{"compound": "Pd4AuSn", "space_group": "#12", "system": "(110) surface, d_slab = 14.2 Å", "method": "HISS", "calculated energy gap [eV]": 0.00}
{"compound": "LiScAs2O7", "space_group": "C2", "system": "F substituting for O (site 1 of 4), 1 in 21", "method": "HSE06 hybrid DFT", "calculated widest DOS gap near the Fermi level E_F [eV]": 4.162, "calculated occupied-unoccupied gap [eV]": 0.000}